1. In₅Ga₃Se₈ (P3m1), strained +1.2% in shear between [0001] and [11̄00]: r2SCAN+D3(BJ) mean NN distance 2.577 angstrom, minimum distance from Ga to its nearest neighbors 2.508 angstrom, maximum first-shell Ga–neighbour separation r_max 2.614 angstrom
2. TiSSe, two-dimensional crystal: DFT-PBEsol mean NN distance 2.441 angstrom, height difference Δz between the highest and lowest atoms 2.971 angstrom, cell length a 3.411 angstrom, ⟨d⟩ from the Ti site to its 6 NNs 2.469 angstrom
3. trigonal tellurium, strained +2.25% in shear between [11̄00] and [112̄0]: PBE+D3(BJ) mean NN distance 2.914 angstrom, minimum distance from Te to its nearest neighbors 2.913 angstrom, maximum first-shell Te–neighbour separation r_max 2.919 angstrom
4. CsKBr₂ (P3̄m1), +1.5% biaxial strain parallel to (0001), zero out-of-plane strain: DFT-PBEsol mean NN distance 3.420 angstrom, minimum distance from K to its nearest neighbors 3.362 angstrom, maximum first-shell K–neighbour separation r_max 3.362 angstrom
5. SrTiO₃ (strontium titanate) (Amm2), +2% biaxial strain parallel to (010), zero out-of-plane strain: DFT-PBE mean NN distance 2.055 angstrom, minimum distance from Sr to its nearest neighbors 2.673 angstrom, maximum first-shell Sr–neighbour separation r_max 3.051 angstrom
6. WSb (P6₃/mmc), at the lattice parameters of CrSb: DFT-PBEsol mean NN distance 2.704 angstrom, ⟨d⟩ from the W site to its 8 NNs 2.751 angstrom
7. TiSnS4 (P-3m1), on the lattice of HfSnS4: PBE+D3(BJ) mean NN distance 2.528 angstrom, ⟨d⟩ from the Ti site to its 6 NNs 2.478 angstrom
8. CoAl (cobalt aluminide) (P2₁3), strained +2.4% in shear between [110] and [001]: DFT-PBEsol mean NN distance 2.361 angstrom, minimum distance from Al to its nearest neighbors 2.346 angstrom, maximum first-shell Al–neighbour separation r_max 2.849 angstrom
9. delta-titanium hydride, +2.4% [111] uniaxial strain, lateral dimensions fixed: DFT-r2SCAN mean NN distance 1.920 angstrom, minimum distance from Ti to its nearest neighbors 1.920 angstrom, maximum first-shell Ti–neighbour separation r_max 1.940 angstrom
10. Sn₃Si (P4̄m2), -4.5% biaxial strain parallel to (100), zero out-of-plane strain: DFT-PBE mean NN distance 2.631 angstrom, minimum distance from Sn to its nearest neighbors 2.582 angstrom, maximum first-shell Sn–neighbour separation r_max 2.759 angstrom
11. TaSnSe₂S₂, two-dimensional crystal: DFT-r2SCAN mean NN distance 2.532 angstrom, height difference Δz between the highest and lowest atoms 3.386 angstrom, cell length a 3.560 angstrom, unit cell dimension b 6.603 angstrom, ⟨d⟩ from the Sn site to its 6 NNs 2.813 angstrom
12. Ta₂AsP (Imm2), +1.6% biaxial strain parallel to (100), zero out-of-plane strain: DFT-PBEsol mean NN distance 2.560 angstrom, minimum distance from Ta to its nearest neighbors 2.530 angstrom, maximum first-shell Ta–neighbour separation r_max 2.631 angstrom
13. SnGe₂Si (Cm), +3% [100] uniaxial strain, lateral dimensions fixed: DFT-PBE mean NN distance 2.533 angstrom, minimum distance from Si to its nearest neighbors 2.480 angstrom, maximum first-shell Si–neighbour separation r_max 2.663 angstrom
14. NaF (sodium fluoride) (Fm3̄m), at the lattice parameters of AgF: DFT-PBE mean NN distance 2.505 angstrom, ⟨d⟩ from the Na site to its 6 NNs 2.505 angstrom
15. TaNbV₂N₄ (Pmm2), +3% biaxial strain parallel to (001), zero out-of-plane strain: DFT-PBEsol mean NN distance 2.160 angstrom, minimum distance from N to its nearest neighbors 2.146 angstrom, maximum first-shell N–neighbour separation r_max 2.208 angstrom
16. forsterite (magnesium orthosilicate) (Pnma), +1.5% [100] uniaxial strain, lateral dimensions fixed: DFT-r2SCAN mean NN distance 1.760 angstrom, minimum distance from Mg to its nearest neighbors 2.066 angstrom, maximum first-shell Mg–neighbour separation r_max 2.212 angstrom
17. α-zirconium, strained +1.12% in shear between [0001] and [11̄00]: DFT-PBE mean NN distance 3.173 angstrom, minimum distance from Zr to its nearest neighbors 3.173 angstrom, maximum first-shell Zr–neighbour separation r_max 3.233 angstrom
18. PtBi₂ (platinum dibismuthide) (P31m), -4.5% biaxial strain parallel to (0001), zero out-of-plane strain: DFT-r2SCAN mean NN distance 2.771 angstrom, minimum distance from Bi to its nearest neighbors 2.746 angstrom, maximum first-shell Bi–neighbour separation r_max 2.816 angstrom
19. AgCuAl3 (Cm), +2.4% uniaxial strain along [100], other dimensions held: DFT-r2SCAN mean NN distance 2.660 angstrom, minimum distance from Cu to its nearest neighbors 2.625 angstrom, maximum first-shell Cu–neighbour separation r_max 2.976 angstrom
20. HgSbO2 (R-3m): DFT-PBE mean NN distance 2.505 angstrom, cell length a 3.417 angstrom, ⟨d⟩ from the O site to its 6 NNs 2.488 angstrom
21. Ga₅Al₃N₈ (P3m1), at the lattice parameters of In₅Al₃N₈: DFT-PBE mean NN distance 2.066 angstrom, ⟨d⟩ from the Ga site to its 4 NNs 2.105 angstrom
22. SnSiO₄ (P6₃mc), at the lattice parameters of SiGeO₄: DFT-PBEsol (remark: doubtful) mean NN distance 1.591 angstrom
23. WMo7N8 (P2/m), +1% biaxial strain in the (100) plane, other dimensions held: DFT-PBE mean NN distance 2.188 angstrom, minimum distance from Mo to its nearest neighbors 2.181 angstrom, maximum first-shell Mo–neighbour separation r_max 2.208 angstrom
24. Ca₅Ge₃H (I4/mcm), strained +4.5% in shear between [100] and [001]: DFT-PBE mean NN distance 2.566 angstrom, minimum distance from Ge to its nearest neighbors 2.580 angstrom, maximum first-shell Ge–neighbour separation r_max 3.921 angstrom
25. In2AsP (P-4m2), +2% uniaxial strain along [001], other dimensions held: DFT-PBE mean NN distance 2.633 angstrom, minimum distance from P to its nearest neighbors 2.618 angstrom, maximum first-shell P–neighbour separation r_max 2.618 angstrom
26. rock-salt thallium bromide, at the lattice parameters of TlI: DFT-PBEsol mean NN distance 3.436 angstrom, ⟨d⟩ from the Br site to its 6 NNs 3.436 angstrom
27. V2Se8I (I422), on the lattice of Ta2Se8I: DFT-PBE mean NN distance 2.488 angstrom, ⟨d⟩ from the V site to its 8 NNs 2.593 angstrom
28. CdPSe₃, two-dimensional crystal, +4% equibiaxial in-plane strain: DFT-PBEsol mean NN distance 2.348 angstrom, height difference Δz between the highest and lowest atoms 3.440 angstrom, minimum distance from Cd to its nearest neighbors 2.870 angstrom, maximum first-shell Cd–neighbour separation r_max 2.870 angstrom
29. TiO2(B) (C2/m), +1.5% uniaxial strain along [010], other dimensions held: DFT-PBEsol mean NN distance 1.862 angstrom, minimum distance from Ti to its nearest neighbors 1.771 angstrom, maximum first-shell Ti–neighbour separation r_max 2.121 angstrom
30. AlSn (P6₃/mmc), at the lattice parameters of GaSn: DFT-PBE mean NN distance 2.949 angstrom, ⟨d⟩ from the Al site to its 8 NNs 2.954 angstrom
31. wurtzite AlN (P63mc), +2.4% shear strain between [0001] and [1-100]: DFT-PBE mean NN distance 1.898 angstrom, minimum distance from N to its nearest neighbors 1.896 angstrom, maximum first-shell N–neighbour separation r_max 1.914 angstrom
32. LiGaBr₄ (lithium tetrabromogallate), two-dimensional crystal: DFT-PBE mean NN distance 2.579 angstrom, height difference Δz between the highest and lowest atoms 3.024 angstrom, cell length a 3.831 angstrom, unit cell dimension b 6.633 angstrom, ⟨d⟩ from the Li site to its 6 NNs 2.721 angstrom